Simulation summary

Compound  System  Method  Remark  Result
H interstitial defect in a low-density amorphous InGaZnO4 network (5.53 g cm⁻³)  168-atom sample no. 5, Fermi level at the conduction band minimum, against ½H2  HSE06 hybrid DFT  a learned potential made the glass; not checked against measurements  formation energy at the most stable site in charge state +1 -1.27 eV; most-stable-site formation energy (charge -1, only hydridic H counted at -1) 0.07 eV
Si(100)-(2×1):H with one H on each dimer atom  etch step H2O2(g) → H2O (near the surface, with no covalent bond to it) + O (on its neighbour Si and the site's own Si), with the surface's Si-Si (the named bond) parted (the first reaction of H2O2 near the Si-Si back bond of (*Si)2(*SiH)SiF), 1.18 nm² cell  rev-vdW-DF2//r2SCAN+rVV10  r2SCAN+rVV10 missed its lab check on barriers; another bond may react more easily  reaction barrier with respect to the adsorbed reactant 0.48 eV; transition-state energy vs. reactants at infinite separation 0.13 eV; backward reaction barrier 5.11 eV; effective activation energy Ea,eff (largest uphill climb from any state to a later one) 0.48 eV
Hf0.5Zr0.5O2 + 6.25 at.% La + 6.25 at.% Ta (cation basis), orthorhombic Pbca, antipolar  stress-free, one quasi-random Hf14Zr14La2Ta2O64 cell  r2SCAN+rVV10  -  cell volume normalized per cation site 33.84 Å3
bare AlN(10-10)  N atom (in C2H6N; bonded to 2 C, and to Al of the surface) of the adsorbed product of the step Hf(NMe2)4 → Hf(NMe2)3* + NMe2*, coverage 1.08 per nm²  r2SCAN on r2SCAN+rVV10 geometries  the product may have lower forms  Bader effective charge of nitrogen in the ground state -1.44 e; N Bader charge (core-hole state, incl. hole charge) -1.28 e; core-hole-induced increase in the adsorbate's Bader electron count (overestimates CT) 0.19
the aqueous cleavage of the Si-O bond of Si(OH)3-OSi(OH)3 (a cluster model of SiO2) by water (helped by ethylenediamine)  3 further explicit waters, etchant at 1 mol/L, associative path  ωB97M-V/C-PCM//B3LYP-D4  this method missed its lab check; the change with temperature is unreliable  lg(k/s⁻¹) per bond from Eyring theory at 80 °C and c(etchant) = 1 mol/L 4.5
electron-attachment-induced cleavage of vapor-phase OsO2F into neutral OsO2 and the atomic fluorine anion  -  ωB97M-V//ωB97X-D3(BJ)  not checked against measurements  thermodynamic threshold energy at 0 K 1.68 eV
gas-phase reaction RuO4 + cyclo[NHSiH2NHSiH2] → RuO3(cyclo[NSiH2NHSiH2])(OH)  second reactant: a molecular model of a silazane ring of two Si; surface modeled: silicon nitride  PBE0-D3(BJ)//ωB97X-D3(BJ)  not checked against measurements; a structure keeps a stray imaginary mode; spin-contaminated  activation enthalpy at 298 K relative to the separated reactants on the singlet surface 122.4 kJ/mol
Mo(110), with half a layer of O in threefold hollows (2×1)  Cl atom (in AlCl2; bonded to Al; Cl-Al 2.12 Å) of reacted AlCl3 (split into AlCl2 (on O) and Cl (on Mo)), coverage 0.89 per nm²  r2SCAN+rVV10  other products may be lower  height along the surface normal, measured from the adsorbate-free slab's topmost heavy atom 2.0 angstrom
free-standing (111) slab of polar orthorhombic (Pca21) HfO2 with 5 cation layers  polar axis c, at +1.5% biaxial strain, with 1 × (OH⁻ added on the positive face and H⁺ added on the negative face) per 46 Å² cell  r2SCAN+rVV10  not checked against measurements  mean cation Bader charge QB in cation layer 1 from the positively polarised surface 2.64 e; mean cation Bader charge QB in cation layer 2 from the positively polarised surface 2.67 e; mean cation Bader charge QB in cation layer 3 from the positively polarised surface 2.67 e; mean cation Bader charge QB in cation layer 4 from the positively polarised surface 2.67 e; mean cation Bader charge QB in cation layer 5 from the positively polarised surface 2.64 e
interstitial H in amorphous In-Ga-Zn oxide (In:Ga:Zn = 3:2:1)  charge -1, with H bonded to In at 1.85 Å, In at 1.89 Å, and 2.43 Å from the nearest O  r2SCAN meta-GGA  a learned potential made the glass; this method's wavenumbers just missed their lab check  highest-frequency H vibrational mode (harmonic) 1538 cm⁻¹; q_Bader(H) -0.45 e
gas-phase reaction Se(OtBu)2 → Se(OH)(OtBu) + Me2C=CH2  -  ωB97M-V//PBE0-D3(BJ)  not checked against measurements  ΔH‡_298K for a single step 224.0 kJ/mol; Δ‡G (one step, 298 K, 1 bar) 217 kJ/mol; Δ‡G (one step, 500 K, 1 bar) 214 kJ/mol; Δ‡G (one step, 700 K, 1 bar) 210 kJ/mol
amorphous TiO2 with 4.1 OH per 100 Å² of surface  reaction O-H* + HfCp(OMe)3 → O-Hf(OMe)3* + CpH (HfCp(OMe)3 = (cyclopentadienyl)trimethoxohafnium), 1.46 nm² cell, gas at 10 Pa  transition-state theory on ωB97M-V//r2SCAN+rVV10  r2SCAN+rVV10 missed its lab check on sticking probabilities; a higher saddle may lie on the way; one patch of a glass that a learned potential made; with estimated vibrations  log10(r_net / s⁻¹) per site at 150 °C, competing reactions neglected -1.5; log10(r_net / s⁻¹) per site at 250 °C, competing reactions neglected 1.2; log10(r_net / s⁻¹) per site at 350 °C, competing reactions neglected 1.6; log10(r_net / s⁻¹) per site at 450 °C, competing reactions neglected 0.4